First-principles data

Crystal	Space group	Case	Theory	Remark	Result
(100)-oriented tetragonal disilicon carbide surface	#119	9.7 Å thick film	r²SCAN+rVV10	-	mean density of states in a window of roughly ±0.2 eV centred on E_F 0.139 states/eV per atom
(110)-oriented tetragonal Fe2Pt3Ni surface	#123	5.7 Å thick film	HSEsol	doubtful: the run may have ended in a false, metastable or unconverged electronic or spin state	mean density of states in a window of roughly ±0.2 eV centred on E_F 0.248 states/eV per atom; spin polarization near E_F -17.88 %; largest single-site spin moment (m_max) 3.572 μ_B
(110)-oriented tetragonal Pd2Al surface	#139	14.5 Å thick film	r²SCAN	-	mean density of states in a window of roughly ±0.2 eV centred on E_F 0.338 states/eV per atom
Zr6CuAs2	-	(10-10)-oriented slab, thickness ≈ 13 Å, indices referred to the ordered cell, Hf substituted for the outermost Zr	optPBE-vdW	-	mean density of states in a window of roughly ±0.2 eV centred on E_F 0.948 states/eV per atom